First-principles data

When WCo2Ni (space group P4/mmm) is calculated with HSE06 (remark: doubtful: it includes the strain energy of another functional's geometry), the enthalpy of formation is 0.45 eV per atom.